DFT results

Calculations on Nb3Pd4C3 in I4/mmm with r²SCAN yield a crystallographic density D_x of 9.45 g/cm3, a decomposition energy ΔE_d (compound minus competing phases) of 101 meV per atom, an E_coh of 6.21 eV/atom and a DOS at the Fermi level of 0.62 per eV per atom.